Calculated properties

A Zn atom (bonded to 4 O at 1.89 to 2.04 Å) in amorphous InGaZnO4 of low density (4.75 g/cm³) (defect-free, quenched sample 5) was studied in LAK on r2SCAN geometries (remark: such values missed their lab check; a learned potential made the glass), where its C_Q(⁶⁷Zn) equals 21.2 MHz.